Calculated properties

With r2SCAN and r2SCAN+rVV10, we obtain for WMo2Te2Se4 (P3m1) a static relative permittivity of 14.